Simulation summary

HSE06+D3 run on K7AsS2 in I4/mmm finished: magnetization M = 0.0 μB per atom
r2SCAN run on BaAuSi in P63/mmc finished: magnetization M = 0.0 μB per atom
r2SCAN run on TaNaSe2 in #194 finished: magnetization M = 0.0 μB per atom
r2SCAN run on Ge7As6 in #12 finished: magnetization M = 0.0 μB per atom
r2SCAN run on lithium-intercalated graphite (LiC6) finished: magnetization M = 0.0 μB per atom
r2SCAN run on germanium finished: magnetization M = 0.0 μB per atom
r2SCANh run on V4Al3NiO16 in #2 (remark: the magnetic order is undecided) finished: magnetization M = 0.0 μB per atom
r2SCAN+rVV10 run on Ag15Cd8MoSi8Te8Se24 in P1 finished: magnetization M = 0.0 μB per atom
r2SCAN run on LiP3H2 in #33 finished: magnetization M = 0.0 μB per atom
r2SCAN+rVV10 run on molybdenum sulfoselenide in #156 finished: magnetization M = 0.0 μB per atom
HSEsol run on Ni16EuBa15O32 in #6 (remark: the magnetic order is undecided) finished: magnetization M = 0.1 μB per atom
r2SCAN run on Bi33GaIn34O in #1 finished: magnetization M = 0.0 μB per atom
r2SCAN run on GaAl3N4 in P3m1 finished: magnetization M = 0.0 μB per atom
r2SCAN+rVV10 run on Sn2SiS4 in #122 finished: magnetization M = 0.0 μB per atom
r2SCAN run on CeTh7O16 in C2/m finished: magnetization M = 0.0 μB per atom
r2SCAN+rVV10 run on AgNaCsSb in #164 finished: magnetization M = 0.0 μB per atom
r2SCAN run on In4Sr5 in #62 (remark: the magnetic order is undecided) finished: magnetization M = 0.0 μB per atom
r2SCAN run on Mo5InB5 in Cmmm finished: magnetization M = 0.0 μB per atom
r2SCAN run on IrPd2Te3 in #62 finished: magnetization M = 0.0 μB per atom
r2SCAN run on Al2Hf in #141 finished: magnetization M = 0.0 μB per atom
r2SCAN run on Au2Ni9O13 in #8 (remark: the magnetic order is undecided) finished: magnetization M = 0.0 μB per atom
r2SCAN+U run on Mn4Co2O11 in #15 finished: magnetization M = 0.0 μB per atom
r2SCAN run on TcIn3Ba4O12 in #229 finished: magnetization M = 0.0 μB per atom
r2SCAN run on Ni2TcV5 in #115 finished: magnetization M = 0.3 μB per atom
r2SCAN+rVV10 run on InScSe2 in #166 finished: magnetization M = 0.0 μB per atom
r2SCAN run on SnIn4Se2S6 in #8 finished: magnetization M = 0.0 μB per atom
r2SCAN+rVV10 run on Cu16Cd7AlSn7MoTe24Se8 in Cm finished: magnetization M = 0.0 μB per atom
r2SCAN run on Ni16LiSi24Te8 in #156 finished: magnetization M = 0.0 μB per atom
r2SCAN+rVV10 run on ordered MgSe0.75S0.25 in #187 finished: magnetization M = 0.0 μB per atom
r2SCAN run on Nb2HfO7 in #205 finished: magnetization M = 0.0 μB per atom
r2SCAN run on La4CuAu2As8 in P1 finished: magnetization M = 0.0 μB per atom
r2SCAN run on Sn2Sc8BaTe8 in #63 finished: magnetization M = 0.0 μB per atom